First-principles data

According to r2SCAN, a Pt substitutional on Sn (PtSn) in D019 Ti3Sn (5.56% Pt substitution) (remark: doubtful: the average over energy may be far from the value at the Fermi level itself, and can even change the other way) has a DOS within ~0.4 eV of E_F of 1.095 states/eV per atom.

According to LDA, Zr5NbAu2 (P-4m2) has a DOS within ~0.4 eV of E_F of 0.942 states/eV per atom.

According to HSE12s, Ca2MgZn3 (R-3m) has a DOS within ~0.4 eV of E_F of 0.506 states/eV per atom.

According to OFR2, a neutral Sn vacancy in Ti3SnC (Cmcm) (30-atom cell) has a DOS within ~0.4 eV of E_F of 0.756 states/eV per atom.